Calculated properties

At the r2SCAN+rVV10 level, C<sub>6</sub>H<sub>16</sub>Cl<sub>4</sub>N<sub>2</sub>Pb (P2<sub>1</sub>/c) shows a shear modulus of 5.5 GPa, a modulus of elasticity in tension of 14.9 GPa, a Poisson's ratio (μ) of 0.35, a density ρ of 2.28 g/cm3, a bulk modulus −V(∂P/∂V) of 16.6 GPa and a Ranganathan–Ostoja-Starzewski anisotropy index of 0.92.

According to r2SCAN+rVV10, KSeH (R3m) has a shear modulus of 6.6 GPa, a modulus of elasticity in tension of 17.4 GPa, a Poisson's ratio (μ) of 0.31, a density ρ of 2.65 g/cm3, a bulk modulus −V(∂P/∂V) of 15.2 GPa and a Ranganathan–Ostoja-Starzewski anisotropy index of 5.8.

According to r2SCAN+U, NiNb<sub>2</sub>O<sub>6</sub> (P-1) has a bulk elastic modulus of 97 GPa.

At the r2SCAN meta-GGA level, W<sub>2</sub>Co<sub>3</sub>Rh<sub>3</sub> (P-6m2) shows a volume of 13.0 A^3/atom.

According to r2SCAN meta-GGA, Ca<sub>2</sub>Cu<sub>2</sub>HfS<sub>5</sub> (C2/m) has a shear modulus of 32.7 GPa, a modulus of elasticity in tension of 84.0 GPa, a Poisson's ratio (μ) of 0.28, a density ρ of 4.70 g/cm3, a bulk modulus −V(∂P/∂V) of 62.1 GPa and a Ranganathan–Ostoja-Starzewski anisotropy index of 0.98.

At the r2SCAN meta-GGA level, YRuIr<sub>2</sub>B (P4/mmm) shows a resistivity × MFP, worst axis of 17.4 ×10⁻¹⁶ Ω m².

According to HSE06 hybrid DFT, CaYAsSe (R3m) has a calculated direct gap E<sub>g</sub>^dir of 1.93 eV, a calculated band-gap energy (incl. SOC) of 0.96 eV and a calculated minimum vertical band gap in the presence of SOC of 1.91 eV.

According to r2SCAN shifted to the HSE06 gap, RbAg<sub>2</sub>F<sub>4</sub> (C2/c) has a static refractive index n(0) of 1.94, an electronic dielectric constant of 3.76, a refractive index at 589 nm of 1.20, a long-wavelength birefringence of 0.435, a birefringence at 589 nm of 0.630 and a direct-transition absorption onset at α = 1 × 10⁴ cm⁻¹ of 1.77 eV.

At the r2SCAN meta-GGA level, Y2Cu2Au (C2/m) shows a reflectivity for light of wavelength 450 nm of 45 %, a reflectivity for light of wavelength 550 nm of 58 %, a reflectivity for light of wavelength 633 nm of 66 % and a reflectivity for light of wavelength 650 nm of 67 %.

According to r2SCAN+U+rVV10, CeMnBr<sub>6</sub> (P-31m) has a net spin moment of 0.62 μB per atom.

At the r2SCAN+rVV10 level, Cs<sub>2</sub>TaCl<sub>4</sub>F<sub>2</sub> (C2/m) shows an unsigned quadrupole coupling constant (QCC) of Ta of 1228 MHz, a highest Ta NQR frequency of 263 MHz, an electric field gradient (EFG) V<sub>zz</sub> at fluorine nuclei of 2.08 ×10²¹ V/m² and a quadrupole asymmetry parameter for fluorine of 0.13.

According to r2SCAN meta-GGA, Y<sub>4</sub>Ir<sub>3</sub>Ga (Pmm2) has a real part of the dielectric function at 633 nm of -2.9 and a dielectric loss factor ε″ at 633 nm wavelength of 23.